First-principles data

transition-state theory on rev-vdW-DF2//r²SCAN+rVV10 predicts that the reaction [C6H13S]* + Hf(NMe2)4 → NMe2* + [C6H13S]Hf(NMe2)3 (Hf(NMe2)4 = tetrakis(dimethylamido)hafnium) at a full inhibitor layer of hexanethiol (bound by HexSH → C6H13S* + ½ H2; 5.7 per nm²), less one molecule per cell, on bare Ru(0001) surface (1.57 nm² cell, gas at 10 Pa) (remark: not checked against measurements; from a constrained structure, not a true saddle; with estimated vibrations) has a log10 of the rate constant of the reaction from the adsorbed state in s⁻¹ (250 °C) of -40.6.
transition-state theory on rev-vdW-DF2//r²SCAN+rVV10 predicts that the reaction CoCp2 → Co(C5H5)* + C5H5* (CoCp2 = bis(cyclopentadienyl)cobalt) at a full inhibitor layer of bis(dimethylamino)dimethylsilane (bound by SiMe2(NMe2)2 → SiC6H17N2* + ½ H2; 0.7 per nm²) on bare Co(0001) (1.47 nm² cell, gas at 10 Pa) (remark: not checked against measurements; from a constrained structure, not a true saddle; the inhibitors move aside, over an unknown barrier; with estimated vibrations) has a log10 of the rate constant of the reaction from the adsorbed state in s⁻¹ (250 °C) of 0.2.
transition-state theory on ωB97M-V//r²SCAN+rVV10 predicts that the reaction AsH3 → AsH2* + H* on amorphous Al2O3 with 7.2×10¹⁴ OH/cm² (1.11 nm² cell, gas at 10 Pa) (remark: r2SCAN+rVV10 missed its lab check on sticking probabilities; one patch of a glass that a learned potential made; the slab has a lower form; with estimated vibrations) has a log10 of the rate constant of the reaction from the adsorbed state in s⁻¹ (250 °C) of -7.5.
transition-state theory on optB88-vdW//r²SCAN+rVV10 predicts that the reaction Mo(CO)3(cht·H)* + H2 → Mo(CO)2(cht·H)(H2)* + CO on amorphous SiO2 with 4.1 OH per nm², carrying the product of O-H* + Mo(cht)(CO)3 → O-Mo(CO)3(cht·H)* (1.45 nm² cell, gas at 10 Pa) (remark: not checked against measurements; from a constrained structure, not a true saddle; one patch of a glass that a learned potential made; the slab has a lower form; with estimated vibrations) has a log10 of the rate constant of the reaction from the adsorbed state in s⁻¹ (250 °C) of -1.8.
transition-state theory on optB88-vdW//r²SCAN+rVV10 gives the reaction O-[C3H9Si]* + MoCl5 → O-MoCl4* + [C3H9Si]Cl at a full inhibitor layer of (dimethylamino)trimethylsilane (bound by SiMe3(NMe2) + H* → SiC3H9* + C2H7N; 2.5 per nm²), less one molecule per cell, on amorphous HfO2 with 6.7×10¹⁴ OH/cm² (1.19 nm² cell, gas at 10 Pa) (remark: not checked against measurements; one patch of a glass that a learned potential made; other bonds change too; with estimated vibrations) a log10 of the rate constant of the reaction from the adsorbed state in s⁻¹ (400 °C) of -4.0.
transition-state theory on optB88-vdW//r²SCAN+rVV10 gives the reaction Ru(EtCp)(dmpd) → Ru(dmpd)* + EtCp* (Ru(EtCp)(dmpd) = (2,4-dimethylpentadienyl)(ethylcyclopentadienyl)ruthenium) at a full inhibitor layer of butanal (bound by butanal → C4H7O* + ½ H2; 5.6 per nm²), less one molecule per cell, on clean TiN(100) (1.78 nm² cell, gas at 10 Pa) (remark: not checked against measurements; a structure isn't fully relaxed; a surface atom is drawn up, over an unknown barrier; from a constrained structure, not a true saddle; its electronic state is in doubt; with estimated vibrations) a log10 of the rate constant of the reaction from the adsorbed state in s⁻¹ (250 °C) of -51.0.
transition-state theory on HSE06-D3(BJ)//r²SCAN+rVV10 predicts that the reaction Ru(tmm)(CO)3 → Ru(tmm)(CO)2* + CO (Ru(tmm)(CO)3 = tricarbonyl(trimethylenemethane)ruthenium) at a full inhibitor layer of 2,2,6,6-tetramethyl-3,5-heptanedione (enol) (bound by Hthd + NH2* → C11H19O2* + NH3; 1.7 per nm²) on a-Si3N4 surface bearing 4.3 NH2 groups and 4.3 NH groups per nm² (1.16 nm² cell, gas at 10 Pa) (remark: not checked against measurements; from a constrained structure, not a true saddle; its edge-sharing tetrahedra may be unusually reactive; one patch of a glass that a learned potential made; the slab has a lower form; with estimated vibrations) has a log10 of the rate constant of the reaction from the adsorbed state in s⁻¹ (250 °C) of -37.2.
transition-state theory on optB88-vdW//r²SCAN+rVV10 predicts that the reaction Ru(EtCp)2 → Ru(EtCp)* + EtCp* (Ru(EtCp)2 = bis(ethylcyclopentadienyl)ruthenium) at a full inhibitor layer of butylphosphonic acid (bound by BuPO3H2 → PC4H10O3* + ½ H2; 5.4 per nm²) on bare W(110) surface (1.48 nm² cell, gas at 10 Pa) (remark: not checked against measurements; a surface atom is drawn up, over an unknown barrier; from a constrained structure, not a true saddle; its electronic state is in doubt; with estimated vibrations) has a log10 of the rate constant of the reaction from the adsorbed state in s⁻¹ (250 °C) of -74.8.
transition-state theory on optB88-vdW//r²SCAN+rVV10 gives the reaction O-H* + Ru(EtCp)2 → O-Ru(EtCp)* + EtCpH (Ru(EtCp)2 = bis(ethylcyclopentadienyl)ruthenium) at a full inhibitor layer of butylphosphonic acid (bound by BuPO3H2 + OH* → PC4H10O3* + H2O; 4.5 per nm²), less one molecule per cell, on hydroxylated m-ZrO2(-111) with 4.5 bridging OH/nm² (1.33 nm² cell, gas at 10 Pa) (remark: not checked against measurements; from a constrained structure, not a true saddle; the reference layer relaxed to a lower form; with estimated vibrations) a log10 of the rate constant of the reaction from the adsorbed state in s⁻¹ (250 °C) of -38.9.
transition-state theory on rev-vdW-DF2//r²SCAN+rVV10 gives the reaction [C6H13S]* + HfCp(NMe2)3 → NMe2* + [C6H13S]Hf(C5H5)(NMe2)2 (HfCp(NMe2)3 = (cyclopentadienyl)tris(dimethylamido)hafnium) at a full inhibitor layer of hexanethiol (bound by HexSH → C6H13S* + ½ H2; 6.1 per nm²), less one molecule per cell, on bare Cu(111) (1.48 nm² cell, gas at 10 Pa) (remark: not checked against measurements; a lower path may exist; a surface atom is drawn up, over an unknown barrier; an inhibitor lifts off the surface, over an unknown barrier; from a constrained structure, not a true saddle; with estimated vibrations) a log10 of the rate constant of the reaction from the adsorbed state in s⁻¹ (250 °C) of -43.1.
transition-state theory on rev-vdW-DF2//r²SCAN+rVV10 gives the reaction O-[C6H11]* + HfCl4 → O-HfCl3* + [C6H11]Cl at a full inhibitor layer of 3-hexyne (bound by hexyne + H* → C6H11*; 2.7 per nm²), less one molecule per cell, on amorphous TiO2 with 4.1 OH per nm² (1.46 nm² cell, gas at 10 Pa) (remark: not checked against measurements; from a constrained structure, not a true saddle; one patch of a glass that a learned potential made; with estimated vibrations) a log10 of the rate constant of the reaction from the adsorbed state in s⁻¹ (250 °C) of -7.3.
transition-state theory on rev-vdW-DF2//r²SCAN+rVV10 gives the reaction Si-H* + HfCp(OMe)3 → Si-Hf(C5H5)(OMe)2* + MeOH (HfCp(OMe)3 = (cyclopentadienyl)trimethoxohafnium) on H-terminated Si(100)-(2×1), one H per surface dimer atom (1.18 nm² cell, gas at 10 Pa) (remark: this method missed its lab check on sticking probabilities; with estimated vibrations) a log10 of the rate constant of the reaction from the adsorbed state in s⁻¹ (250 °C) of 0.4.
transition-state theory on rev-vdW-DF2//r²SCAN+rVV10 gives the reaction SiHCl3 → SiHCl2* + Cl* (opening one of the surface's Si-Ge bonds) on Si0.5Ge0.5(100)-(2×1) slab with one Cl adsorbed on each atom of the surface dimers (1.22 nm² cell, gas at 10 Pa) (remark: this method missed its lab check on sticking probabilities; a lower path may exist; one random arrangement of the alloy; with estimated vibrations) a log10 of the rate constant of the reaction from the adsorbed state in s⁻¹ (250 °C) of -12.6.
transition-state theory on ωB97M-V//r²SCAN+rVV10 gives the reaction Ru(tmm)(CO)3 → C7H5O3Ru* + H* (by C-H scission; Ru(tmm)(CO)3 = tricarbonyl(trimethylenemethane)ruthenium) on native oxide of tungsten, modeled as amorphous WO3 with 4.1 OH per nm² (1.46 nm² cell, gas at 10 Pa) (remark: r2SCAN+rVV10 missed its lab check on sticking probabilities; one patch of a glass that a learned potential made; with estimated vibrations) a log10 of the rate constant of the reaction from the adsorbed state in s⁻¹ (250 °C) of -6.4.
transition-state theory on optB88-vdW//r²SCAN+rVV10 gives the reaction Hf(NMe2)4 → Hf(NMe2)3* + NMe2* (Hf(NMe2)4 = tetrakis(dimethylamido)hafnium) at a full inhibitor layer of aniline (bound by aniline + OH* → C6H6N* + H2O; 4.2 per nm²), less one molecule per cell, on Cu2O(100) surface bearing 5.6 bridging OH groups per nm², representing the native oxide of copper (1.43 nm² cell, gas at 10 Pa) (remark: not checked against measurements; from a constrained structure, not a true saddle; the top may be a constrained point on the way into the layer; with estimated vibrations) a log10 of the rate constant of the reaction from the adsorbed state in s⁻¹ (250 °C) of -13.4.
transition-state theory on rev-vdW-DF2//r²SCAN+rVV10 predicts that the reaction MoO2(acac)2 → MoO(acac)2* + O* (MoO2(acac)2 = bis(acetylacetonato)dioxomolybdenum) at a full inhibitor layer of bis(dimethylamino)dimethylsilane (bound by SiMe2(NMe2)2 → SiC6H17N2* + ½ H2; 2.0 per nm²) on bare Mo(110) (1.54 nm² cell, gas at 10 Pa) (remark: not checked against measurements; from a constrained structure, not a true saddle; the adsorbed precursor is ionized, so this holds only at about one per cell; the inhibitors move aside, over an unknown barrier; the rate leaves out the wait in a deeper state, so may be far too fast; the top may be a constrained point on the way into the layer; with estimated vibrations) has a log10 of the rate constant of the reaction from the adsorbed state in s⁻¹ (250 °C) of -1.7.